Calculations on NbVN2 (P3m1, no. 156) with PW91 (remark: doubtful: it includes the strain energy of another functional's geometry) yield a formation energy from the elements of -0.82 eV/atom. Calculations on Cd6S5Se (P-3m1, no. 164) with DFT (PBE) yield a formation energy from the elements of -0.51 eV/atom. Calculations on ZrHf2O6 (C222, no. 21) with DFT (PBEsol) yield a formation energy from the elements of -3.25 eV/atom. Calculations on ZrRu3B2 (P6/mmm) with optB88-vdW (remark: doubtful: it includes the strain energy of another functional's geometry) yield a formation energy from the elements of -0.44 eV/atom.